| crystal | symmetry | case | method | remark | shear stress [GPa] |
|---|---|---|---|---|---|
| Ge3Si2C | No. 8 | +4.5% shear strain between [001] and [010] | GGA-PBEsol | - | 1.869 |
| cuprite (Cu2O) | - | +2.25% shear strain between [001] and [110] | GGA-PBEsol | doubtful | 0.083 |
| yttrium bismuth antimonide (Y4Bi3Sb) | No. 221 | +3% shear strain between [110] and [001] | GGA-PBE | - | 0.450 |
| intermetallic Ta2WMoAl12 | No. 47 | +1.5% shear strain between [001] and [010] | EAM (force field) | - | 0.543 |